Simulation summary

r2SCAN run on KNa3S2 (P-4m2) finished: mean lattice thermal conductivity at 300 K = 1.290 W/(m K), lattice thermal conductivity across the c axis at 300 K = 1.362 W/(m K), lattice thermal conductivity along the c axis at 300 K = 1.145 W/(m K), mean lattice thermal conductivity at 300 K with a single isotope of each element = 1.291 W/(m K)
PBEsol run on SnGe (F-43m) finished: mean lattice thermal conductivity at 300 K = 32.37 W/(m K), mean lattice thermal conductivity at 300 K with a single isotope of each element = 34.99 W/(m K)
PET-MAD-S 1.6 (machine-learned potential) run on Al2O3 (R3m), +3% biaxial strain in the (0001) plane finished: mean lattice thermal conductivity at 300 K = 11.28 W/(m K), lattice thermal conductivity across the c axis at 300 K = 10.20 W/(m K), lattice thermal conductivity along the c axis at 300 K = 13.46 W/(m K), mean lattice thermal conductivity at 300 K with a single isotope of each element = 11.29 W/(m K) [observed: unstrained Al2O3 (corundum, R-3c): thermal conductivity = 0.3 W/(cm K) (in the basal plane, 298 K); unstrained Al2O3 (phase not stated): thermal conductivity = 0.35 W/(cm K), or 35 W/(m K) (ceramic, 99.7 grade); unstrained Al2O3 (sapphire, R-3c): thermal conductivity = 35 W/(m K) (single crystal, along c, 311 K, high vacuum apparatus)]
PET-OMat-S (machine-learned potential) run on CuAu-I Ga0.5Al0.5As, (100) in-plane biaxial strain of -0.75% finished: mean lattice thermal conductivity at 300 K = 34.94 W/(m K), lattice thermal conductivity across the c axis at 300 K = 35.86 W/(m K), lattice thermal conductivity along the c axis at 300 K = 33.10 W/(m K), mean lattice thermal conductivity at 300 K with a single isotope of each element = 35.45 W/(m K) [observed: unstrained Ga0.5Al0.5As (alloy, F-43m): thermal conductivity = 11 W/(m K) (alloy)]
PET-MAD-S 1.6 (machine-learned potential) run on ordered Si0.5Ge0.5 (Cm, no. 8) finished: mean lattice thermal conductivity at 300 K = 43.90 W/(m K), mean lattice thermal conductivity at 300 K with a single isotope of each element = 49.63 W/(m K)
PBEsol run on HgTe (F-43m) (remark: doubtful: two programs disagree under PBEsol) finished: mean lattice thermal conductivity at 300 K = 2.396 W/(m K), mean lattice thermal conductivity at 300 K with a single isotope of each element = 2.408 W/(m K) [observed: thermal conductivity = 2 W/(m K) (298 K, undoped)]
PET-MAD-S 1.6 (machine-learned potential) run on ordered Al0.5Ga0.5Sb (R3m, no. 160), 4/4 SL finished: mean lattice thermal conductivity at 300 K = 32.55 W/(m K), lattice thermal conductivity across the c axis at 300 K = 35.42 W/(m K), lattice thermal conductivity along the c axis at 300 K = 26.81 W/(m K), mean lattice thermal conductivity at 300 K with a single isotope of each element = 33.13 W/(m K)
r2SCAN run on CdCN2 (R-3m, no. 166) finished: mean lattice thermal conductivity at 300 K = 7.346 W/(m K), lattice thermal conductivity along the c axis at 300 K = 9.223 W/(m K), mean lattice thermal conductivity at 300 K with a single isotope of each element = 7.413 W/(m K)
PET-OMAD-S (machine-learned potential) run on tungsten nitride (WN2) (Fd-3m, no. 227), (001) in-plane biaxial strain of +2.4% finished: mean lattice thermal conductivity at 300 K = 4.814 W/(m K), lattice thermal conductivity across the c axis at 300 K = 5.069 W/(m K), lattice thermal conductivity along the c axis at 300 K = 4.304 W/(m K), mean lattice thermal conductivity at 300 K with a single isotope of each element = 4.821 W/(m K)
PBEsol run on Hg2Cd3STe4 (R3m, no. 160) (remark: doubtful) finished: mean lattice thermal conductivity at 300 K = 1.390 W/(m K), lattice thermal conductivity across the c axis at 300 K = 1.585 W/(m K), lattice thermal conductivity along the c axis at 300 K = 1.002 W/(m K), mean lattice thermal conductivity at 300 K with a single isotope of each element = 1.397 W/(m K)
PET-OMAD-S (machine-learned potential) run on GaInB2N4 (I-42m, no. 121), external pressure of 3 GPa finished: mean lattice thermal conductivity at 300 K = 40.57 W/(m K), lattice thermal conductivity across the c axis at 300 K = 40.42 W/(m K), lattice thermal conductivity along the c axis at 300 K = 40.87 W/(m K), mean lattice thermal conductivity at 300 K with a single isotope of each element = 41.37 W/(m K)
r2SCAN run on ZnBaOTe (P63mc, no. 186) finished: mean lattice thermal conductivity at 300 K = 4.474 W/(m K), lattice thermal conductivity across the c axis at 300 K = 5.593 W/(m K), lattice thermal conductivity along the c axis at 300 K = 2.238 W/(m K), mean lattice thermal conductivity at 300 K with a single isotope of each element = 4.540 W/(m K)
PET-OMat-S (machine-learned potential) run on In2Al3N5 (R-3m) finished: mean lattice thermal conductivity at 300 K = 7.792 W/(m K), lattice thermal conductivity across the c axis at 300 K = 8.726 W/(m K), lattice thermal conductivity along the c axis at 300 K = 5.923 W/(m K), mean lattice thermal conductivity at 300 K with a single isotope of each element = 7.798 W/(m K)
r2SCAN run on Na3OI (Pm-3m) finished: mean lattice thermal conductivity at 300 K = 2.345 W/(m K), mean lattice thermal conductivity at 300 K with a single isotope of each element = 2.345 W/(m K)
PET-OMAD-S (machine-learned potential) run on ordered Sc0.75In0.25N (Pmmn, no. 59) finished: mean lattice thermal conductivity at 300 K = 11.04 W/(m K), mean lattice thermal conductivity at 300 K with a single isotope of each element = 11.04 W/(m K)
PBEsol run on 2H-CuInO2 finished: mean lattice thermal conductivity at 300 K = 26.06 W/(m K), lattice thermal conductivity across the c axis at 300 K = 22.52 W/(m K), lattice thermal conductivity along the c axis at 300 K = 33.15 W/(m K), mean lattice thermal conductivity at 300 K with a single isotope of each element = 26.61 W/(m K)
r2SCAN run on Al4P3N (P-43m, no. 215) finished: mean lattice thermal conductivity at 300 K = 56.53 W/(m K), mean lattice thermal conductivity at 300 K with a single isotope of each element = 56.53 W/(m K)
PBEsol run on AlBP2 (Pmc21, no. 26) finished: mean lattice thermal conductivity at 300 K = 79.98 W/(m K), mean lattice thermal conductivity at 300 K with a single isotope of each element = 80.91 W/(m K)
r2SCAN run on cubic SrF2 (Fm-3m) (remark: doubtful) finished: mean lattice thermal conductivity at 300 K = 10.06 W/(m K), mean lattice thermal conductivity at 300 K with a single isotope of each element = 10.07 W/(m K) [observed: thermal conductivity = 0.1 W/(cm K)]
PBEsol run on cubic GaSb finished: mean lattice thermal conductivity at 300 K = 31.31 W/(m K), mean lattice thermal conductivity at 300 K with a single isotope of each element = 32.15 W/(m K) [observed: thermal conductivity = 0.35 W/(cm K) (zincblende, 300 K)]
PBEsol run on zinc-blende BeSe (F-43m, no. 216) finished: mean lattice thermal conductivity at 300 K = 110.1 W/(m K), mean lattice thermal conductivity at 300 K with a single isotope of each element = 269.7 W/(m K)
PET-OMAD-S (machine-learned potential) run on AlInPAs (Pmm2, no. 25), (001) in-plane biaxial strain of +3% finished: mean lattice thermal conductivity at 300 K = 21.34 W/(m K), mean lattice thermal conductivity at 300 K with a single isotope of each element = 21.38 W/(m K)
PET-OMAD-S (machine-learned potential) run on 2H-SiC (P63mc, no. 186), (11-20) in-plane biaxial strain of -1.5% finished: mean lattice thermal conductivity at 300 K = 591.5 W/(m K), lattice thermal conductivity across the c axis at 300 K = 626.4 W/(m K), lattice thermal conductivity along the c axis at 300 K = 521.5 W/(m K), mean lattice thermal conductivity at 300 K with a single isotope of each element = 673.9 W/(m K) [observed: unstrained SiC (4H, P63mc): thermal conductivity = 345 W/(m K) (single crystal, along c, 300 K, semi-insulating); unstrained SiC (hexagonal (listed as wurtzite), P63mc): thermal conductivity = 490 W/(m K); unstrained SiC (hexagonal α, P63mc): thermal conductivity = 490 W/(m K) (single crystal, in the basal plane, 298 K)]
PBEsol run on zircon-type ScPO4 (I41/amd) finished: mean lattice thermal conductivity at 300 K = 15.62 W/(m K), lattice thermal conductivity across the c axis at 300 K = 12.93 W/(m K), lattice thermal conductivity along the c axis at 300 K = 21.00 W/(m K), mean lattice thermal conductivity at 300 K with a single isotope of each element = 15.64 W/(m K)